{"formula": "isolated silver adatom on the (100) surface of copper subjected to 1.5% tensile biaxial strain", "xc": "transition-state theory on PBEsol with r2SCAN+rVV10's prefactor", "remark": "not checked against measurements; the prefactor is assumed, and may be tenfold off", "rate per path of exchange with a surface atom (25 °C) [s⁻¹]": 0.00024, "rate per path of exchange with a surface atom (100 °C) [s⁻¹]": 0.40, "rate per path of exchange with a surface atom (250 °C) [s⁻¹]": 1800, "rate per path of exchange with a surface atom (400 °C) [s⁻¹]": 200000}